DFT results

the Sr-Au-Ga compound SrAu3Ga (P63/mmc, No. 194) was studied in r²SCAN, where its size of the Au NMR quadrupolar coupling CQ equals 349 MHz and its highest-frequency Au NQR line equals 176 MHz.
LiBa4AuO6 (lithium barium gold oxide) (Cmcm, No. 63) was studied in r²SCAN, where its size of the Au NMR quadrupolar coupling CQ equals 409 MHz and its highest-frequency Au NQR line equals 209 MHz.
the Ba-Au-Ga compound Ba2AuGa7 (P-4m2, No. 115) was studied in r²SCAN, where its size of the Au NMR quadrupolar coupling CQ equals 120 MHz and its highest-frequency Au NQR line equals 59.8 MHz.
RaFeOsO6 (radium iron osmium oxide) (P312, No. 149) was studied in r²SCAN+U, where its size of the Os NMR quadrupolar coupling CQ equals 1057 MHz and its highest-frequency Os NQR line equals 528 MHz.
the Y-Cu-Zn compound Y3CuZn (Cmcm, No. 63) was studied in r²SCAN, where its size of the Zn NMR quadrupolar coupling CQ equals 0.557 MHz and its highest-frequency Zn NQR line equals 0.159 MHz.
Within r²SCAN+rVV10, C3H10HgI3N (P21/c, No. 14) is found to have a size of the Hg NMR quadrupolar coupling CQ of 183 MHz and a highest-frequency Hg NQR line of 104 MHz.
Within r²SCAN+rVV10, Cs2IrCl2F4 (I4/mmm, No. 139) is found to have a size of the Ir NMR quadrupolar coupling CQ of 924 MHz and a highest-frequency Ir NQR line of 462 MHz.
Within r²SCAN, the Ba-Ir-Sn compound BaIrSn2 (Cmcm, No. 63) is found to have a size of the Ir NMR quadrupolar coupling CQ of 199 MHz and a highest-frequency Ir NQR line of 114 MHz.